{"compound": "Al5AuPtLa", "space_group": "Imm2, No. 44", "method": "vdW-DF-cx", "electronic density of states near the Fermi level (within about 0.2 eV) [states/eV per atom]": 0.320}
{"compound": "Zr4ZnInC2", "space_group": "P-6m2", "system": "Ga substituting for Zn, 1 in 4", "method": "DFT (r2SCAN)", "electronic density of states near the Fermi level (within about 0.4 eV) [states/eV per atom]": 0.488}
{"compound": "AlInScY", "space_group": "P4mm, No. 99", "system": "neutral Y_In defect, 32-atom cell, from the pure elements", "method": "hybrid DFT (HSE06)", "remark": "doubtful: it includes the strain energy of another functional's geometry", "defect formation enthalpy ΔHf [eV]": 1.10}
{"compound": "PdNbSi (0 1 0)", "space_group": "Pnma, No. 62", "system": "9.4 Å film", "method": "optB86b-vdW", "electronic density of states near the Fermi level (within about 0.2 eV) [states/eV per atom]": 0.770}
{"compound": "GaRuSr (1 0 1)", "space_group": "P4/nmm, No. 129", "system": "3.8 Å film", "method": "DFT (r2SCAN)", "average nearest-neighbour interatomic distance [Å]": 2.582, "film thickness (nucleus to nucleus) [Å]": 3.537, "minimum nearest-neighbour distance [Å]": 2.428}
{"compound": "Ta3Ru4Al", "space_group": "R-3m", "method": "DFT (r2SCAN)", "lattice parameter a [Å]": 4.382, "c-axis lattice parameter [Å]": 21.77, "ρ_calc [g/cm3]": 13.40, "average nearest-neighbour interatomic distance [Å]": 2.663, "minimum nearest-neighbour distance [Å]": 2.652}
{"compound": "Ti2Te", "space_group": "I4/mmm", "method": "DFT (r2SCAN)", "electronic density of states near the Fermi level (within about 0.2 eV) [states/eV per atom]": 0.681, "Fermi-surface average of vF [10⁵ m/s]": 4.105}
{"compound": "Mo5Nb4", "space_group": "I4/mmm, No. 139", "system": "vanadium incorporated on the niobium sublattice, 1 in 12", "method": "r2SCAN+rVV10+SOC", "electronic density of states near the Fermi level (within about 0.4 eV) [states/eV per atom]": 0.593}
{"compound": "Ga6PAs5", "space_group": "C2", "system": "(100) surface, 17.9 Å film", "method": "hybrid DFT (HSE06)", "calculated band gap [eV]": 1.52}
{"compound": "RhNaS2 (11-20)", "space_group": "P-3m1, No. 164", "system": "10.8 Å film", "method": "r2SCAN+rVV10", "IP [eV]": 4.82}
{"compound": "Cu5Au", "space_group": "P-62m, No. 189", "method": "DFT (r2SCAN)", "lattice parameter a [Å]": 4.524, "c-axis lattice parameter [Å]": 4.251}
{"compound": "In2Y3La (1 1 0)", "space_group": "Pmc21, No. 26", "system": "4.7 Å film", "method": "DFT (PBEsol)", "surface formation energy [J/m2]": 1.17}
{"compound": "BiMg2Ba2SbH2", "space_group": "P21/m, No. 11", "method": "MS-PBEl", "volume [Å3/atom]": 26.8}
{"compound": "Mg5La2Y", "space_group": "C2/m", "system": "Zr substituting for Y, 1 in 4", "method": "sX-LDA", "electronic density of states near the Fermi level (within about 0.4 eV) [states/eV per atom]": 0.764}
{"compound": "YCuSi", "space_group": "Pmmm", "system": "neutral Y vacancy (next to 4 Cu and 8 Si), 24-atom cell", "method": "hybrid DFT (HSE06)", "electronic density of states near the Fermi level (within about 0.4 eV) [states/eV per atom]": 0.394}
{"compound": "Ga2Mg2S5", "space_group": "C2/m, No. 12", "method": "MACE-MPA-0+D3(BJ) (machine-learned potential)", "volume [Å3/atom]": 19.8}